DFT results

At the PBE+D3(BJ) level, Mo4S3Se4Te (Cm) (-1.6% uniaxial strain along [010]) (remark: doubtful) shows an electron band mass of 0.57 m₀.

At the revPBE+D3(BJ) level, ordered ZnSn0.5Ge0.5O3 (R3) shows an electron band mass of 0.20 m₀.

At the GGA-PBE level, Mg3Zn2O5 (C2/m) (-3% uniaxial strain along [001]) shows an electron band mass of 0.29 m₀.

At the PBE+D3(BJ) level, KCu3O2 (R-3m) (at 2.5 GPa) shows an electron band mass of 1.31 m₀.